Simulation summary

hybrid DFT (HSE06) predicts that Eu2YTaO6 (P21/c) has a calculated direct band gap of 2.12 eV and a calculated E_gap with SO coupling of 1.82 eV.

DFT (r2SCAN) gives CaHfRh₄Si₄ (P4/mmm, No. 123) a G-modulus of 91.5 GPa, an E of 232 GPa, a Poisson ratio of 0.27, a density of 7.83 g/cm3, a bulk modulus −V(∂P/∂V) of 166 GPa and an elastic anisotropy (universal index) of 0.22.

r2SCAN+U gives AgNi(SO₄)F (P1̄, No. 2) an elastic stiffness constant C44 of 29.6 GPa, an elastic stiffness constant C55 of 25.7 GPa, an elastic stiffness constant C66 of 41.4 GPa, an elastic stiffness constant C14 of -13.9 GPa, an elastic stiffness constant C15 of 16.7 GPa and an elastic stiffness constant C16 of -21.9 GPa.

r2SCAN shifted to the HSE06 gap predicts that Ag(OH)F (P2₁2₁2₁, No. 19) has a refractive index for 589 nm light polarised parallel to the a-axis of 3.30, a b-axis refractive index at 589 nm of 3.74 and a n (E ∥ c, λ = 589 nm) of 3.65.